r2SCAN+rVV10//rev-vdW-DF2 predicts that the reaction Ru(EtCp)2* → Ru(EtCp)* + (EtCp)* on Ru(0001) precovered with 3.8 CO per nm² (1.59 nm² cell) (remark: the same calculation in rev-vdW-DF2 missed its lab check on clean surfaces' barriers; the clean surface's value is doubtful; the saddle is mainly another motion than the bond's breaking) has a transition-state energy relative to that on the clean surface, both referenced to the gas phase of -0.75 eV.
r2SCAN+rVV10//rev-vdW-DF2 predicts that the dissociation of adsorbed Rh(CH2CHCH2)3 to adsorbed Rh(CH2CHCH2)2 and CH2CHCH2 on the Rh(211) surface with NH preadsorbed at a coverage of 7.9 nm⁻² (surface cell area 1.78 nm²) (remark: the same calculation in rev-vdW-DF2 missed its lab check on clean surfaces' barriers; the slab's lower magnetic state isn't used; the clean surface's value is doubtful) has a transition-state energy relative to that on the clean surface, both referenced to the gas phase of 2.66 eV.
rev-vdW-DF2 predicts that HCOOH* → COOH* + H* on acac-precovered Mo(110) (2.3 acac/nm²) (1.75 nm² cell, acac: acetylacetonate) (remark: this method missed its lab check on clean surfaces' barriers; the layer has a lower arrangement that the search missed; the saddle is mainly another motion than the bond's breaking; the clean surface's cell may differ in width) has a transition-state energy relative to that on the clean surface, both referenced to the gas phase of 0.25 eV.